DFT results

Task: estimate the PBE0-D3(BJ) result for the gas-phase reaction GaH2(CF3) → GaH(CF3) + H (remark: not checked against measurements).
Answer: BDE at 298 K 323.1 kJ mol⁻¹ and reaction entropy ΔSr (298 K, 1 bar) 115 J/(mol K)

Task: estimate the GGA-PBEsol result for Cr migration by the interstitial mechanism in wurtzite AlN (space group P63mc) (path: the lowest for long-range travel within one plane, charge +3) (remark: a rival form or path lies close; the supercell may bias an open shell's anisotropy; not checked against measurements).
Answer: lowest principal component of the activation elastic dipole tensor, transition state minus the orientation average of the ground state (positive if the crystal expands) -3.5 eV, ΔP2 (ΔP1 ≤ ΔP2 ≤ ΔP3), principal values of the saddle-point elastic dipole minus the orientation-averaged ground-state dipole, positive = expansive 8.3 eV and highest principal value of the activation elastic dipole tensor (saddle point minus orientation-averaged ground state, positive for expansion) 11.1 eV

Q: What does GGA-PBEsol give for the Σ7 (21-30)[0001] symmetric tilt grain boundary in AlB2-type TiB2 (remark: not checked against measurements)?
A: The interfacial work of separation is 6.31 J m⁻².

Task: estimate the r2SCAN+rVV10 result for the reaction Si-O + H2S → Si-SH + H-O of one molecule with one Si-O bond in SiO₂ (amorphous) (at one 1.61 Å bond picked as typical, with the attacked Si bonded to 4 O, and the leaving O to 2 Si at an angle of 158° to the bond, with the molecule beside it, before it reacts) (remark: a learned potential made the glass).
Answer: Si···O separation of the attacked centre and the leaving atom 1.60 Å, distance between the attacked Si and the S of the molecule 6.50 Å, S(molecule)–H(transferred) distance 1.34 Å and r(leaving O···transferred H) 5.74 Å

Q: What does GGA-PBEsol give for m-HfO₂ (P21/c) (clamped to the polar phase's (011) plane at 0% biaxial strain, in its own lowest orientation) (remark: not checked against measurements)?
A: The relative energy with respect to the ferroelectric Pca2_1 film is 50.3 meV per formula unit.

Task: estimate the r2SCAN-D4/SMD//B3LYP-D4 with no outer waters and a literature proton hydration energy result for the deprotonation of [CoCl(H₂O)₅]²⁺ in water to give [CoCl(OH)(H₂O)₄]⁺ and H⁺ (remark: the same calculation in ωB97M-V/SMD missed its lab check; the method's mean absolute error on like measurements is 4.0 log units; a closed shell was kept, though an open one is lower; a species may have a lower form).
Answer: pKa (25 °C) -2.9

Q: What does PBEsol on r2SCAN geometries give for an added Na atom in hydrogenated amorphous silicon carbide with 42% H (SiC:H) (charge +1, mean over cells) (remark: not checked against measurements; the glass is a bond-switching model)?
A: The effective migration barrier over 10 Å, measured from the lowest site is 0.70 eV.

Q: What does HSE06 (partly with r2SCAN force constants) + T-matrix and Boltzmann transport give for Li on Si's site in β-Si3N4 (space group P63/m) (charge -3, no free-carrier scattering, 1e20 defects/cm³) (remark: the same calculation in r2SCAN missed its lab check on dopants that give free carriers; the defect's scattering is probably a little low; this method makes the pure crystal's conductivity far too high)?
A: The 300 K lattice thermal conductivity k⊥c is 82.5 W/m·K and the lattice thermal conductivity along the c axis at 300 K is 150 W/m·K.